amorphous InGaZnO4 (cooled at 3 K/ps), O atom (bonded to 1 In, 1 Ga and 1 Zn at 1.84 to 2.12 Å), defect-free, quenched sample 7 by r²SCAN (remark: such values missed their lab check; a learned potential made the glass; the sign means little, as η is near 1) -> ¹⁷O quadrupolar coupling constant C_Q -3.55 MHz, asymmetry parameter of the nuclear quadrupole interaction 0.90